Compound & Symmetry & Functional & DD-r²SCANH direct–fundamental gap difference E$_g$,dir − E$_g$ [eV] \\
\hline
InSbO$_4$ & P2$_1$/c, monoclinic & DD-r2SCANH with spin-orbit coupling & 0.00 \\
HfSiO4 & I41/amd & DD-r2SCANH with spin-orbit coupling & 0.40 \\
Rb3NaW2O8 & P-3m1 & DD-r2SCANH with spin-orbit coupling & 0.03 \\
Cd$_2$Br$_3$ & P-3m1, trigonal & DD-r2SCANH with spin-orbit coupling & 0.80 \\
tetragonal zircon BiVO$_4$ & I4$_1$/amd, tetragonal & DD-r2SCANH with spin-orbit coupling & 0.00 \\
LiScO$_2$ & I4$_1$/amd, tetragonal & DD-r2SCANH & 0.02 \\
rhombohedral YOCl & - & DD-r2SCANH with spin-orbit coupling & 0.47 \\
Rb$_3$WO$_4$F & P6$_3$mc, hexagonal & DD-r2SCANH with spin-orbit coupling & 0.00 \\
pyrochlore Ca$_2$Sb$_2$O$_7$ & - & DD-r2SCANH with spin-orbit coupling & 0.00 \\
Hg$_2$Mo$_2$O$_7$ & P2/c, monoclinic & DD-r2SCANH with spin-orbit coupling & 0.20 \\
monoclinic YO(OH) & - & DD-r2SCANH with spin-orbit coupling & 0.06 \\
Cs$_3$NbF$_8$ & I-42m, tetragonal & DD-r2SCANH with spin-orbit coupling & 0.01 \\
LuAlO$_3$ & P6$_3$/mmc, hexagonal & DD-r2SCANH with spin-orbit coupling & 0.38 \\
Cs$_2$NiF$_6$ & Fm-3m, cubic & DD-r2SCANH with spin-orbit coupling & 0.02 \\
KVO$_3$ & Pbcm, orthorhombic & DD-r2SCANH & 0.00 \\
LaYAl$_2$O$_6$ & P2$_1$/m, monoclinic & DD-r2SCANH with spin-orbit coupling & 0.01 \\